Calculated properties

At the r2SCAN+rVV10 level, a Cl atom (in Cl3Zr; bonded to Zr, and to Zn of the surface; one of 2 alike) of the adsorbed product of the step O-H* + ZrCl4 → O-ZrCl3* + HCl on hydroxylated wurtzite ZnO(0001) (5.6 bridging OH/nm²) (surface concentration Γ = 0.92 nm⁻²) (remark: the slab has an unscreened polarization field; the product may have lower forms) shows a Cl-Zr bond distance of 2.63 Å, a distance from adsorbate Cl to the bonded surface Zn atom of 2.46 Å and a z − z(top heavy atom of the adsorbate-free surface) of 1.2 Å.
According to r2SCAN+rVV10, a Cl atom (bonded to Zr, and to Zn of the surface) of intact adsorbed ZrCl4 on pristine am-InGaZnO4 surface (surface concentration Γ = 0.86 nm⁻²) (remark: one small patch, and a learned potential made the glass) has a Cl-Zr bond distance of 2.57 Å, a distance from adsorbate Cl to the bonded surface Zn atom of 2.30 Å and a z − z(top heavy atom of the adsorbate-free surface) of 0.6 Å.
At the r2SCAN+rVV10 level, a Cl atom (bonded to Zr, and to Ru of the surface; one of 2 alike) of intact adsorbed ZrCl4 on O(2×2)/Ru(0001) surface with hcp-site O at 1/4 ML coverage (surface concentration Γ = 0.99 nm⁻²) shows a Cl-Zr bond distance of 2.55 Å, a distance from adsorbate Cl to the bonded surface Ru atom of 2.48 Å and a z − z(top heavy atom of the adsorbate-free surface) of 1.3 Å.
According to r2SCAN+rVV10, a Cl atom (bonded to Zr; one of 4 alike) of intact adsorbed ZrCl4 on amorphous SiO2 after drying, with 1.4 free OH/nm² and exposed, strained Si centers (surface concentration Γ = 0.69 nm⁻²) (remark: one small patch, and a learned potential made the glass; the surface is metastable, as it has a lower form; at best metastable, as a reacted form is lower) has a Cl-Zr bond distance of 2.39 Å and a z − z(top heavy atom of the adsorbate-free surface) of 0.8 Å.
At the r2SCAN+rVV10 level, a Cl atom (bonded to Zr, and to Al of the surface; one of 4 alike) of intact adsorbed ZrCl4 on bare AlN(10-10) (coverage 1.08 per nm²) shows a Cl-Zr bond distance of 2.63 Å, a distance from adsorbate Cl to the bonded surface Al atom of 2.35 Å and a z − z(top heavy atom of the adsorbate-free surface) of 2.1 Å.
According to r2SCAN+rVV10, a Cl atom (bonded to Zr; one of 2 alike) of intact adsorbed ZrCl4 on bare Si(100), with buckled dimers (p(2×2)) (coverage 0.85 per nm²) (remark: partly dissociated, with a bond stretched by over 18%; at best metastable, as a reacted form is lower) has a Cl-Zr bond distance of 2.36 Å and a z − z(top heavy atom of the adsorbate-free surface) of 3.4 Å.